DFT results

Calculations on TiCl3 in P31 with r²SCAN+U+rVV10 yield an electron density of states mass of 14 m_e, an effective density of conduction states at 300 K of 1.3e+21 per cm³, a distance to the next conduction band of its spin of 0.00 eV, a distance to the conduction bottom of the other spin of 0.00 eV, a hole density of states mass of 24 m_e and an effective density of valence states at 300 K of 3e+21 per cm³.

Calculations on monoclinic In$_{2}$SiTe$_{6}$ in #15 with r²SCAN+rVV10 yield a volume of 37.4 Å³/atom.

Calculations on NaCu2UCl8 in P-1, No. 2 with r²SCAN+U shifted to the HSE06 gap yield a refractive index at 589 nm (at 49° from c) of 1.64, a refractive index at 589 nm (at 24° from b) of 1.86 and a refractive index at 589 nm (at 32° from a) of 2.01.

With r2SCAN, we obtain for CoRh3Sb4 in Pm a states at the Fermi level per eV per atom of its element (Co 3d) of 0.62, a states at the Fermi level per eV per atom of its element (Rh 4d) of 0.40, a states at the Fermi level per eV per atom of its element (Sb 5s) of 0.036 and a states at the Fermi level per eV per atom of its element (Sb 5p) of 0.26.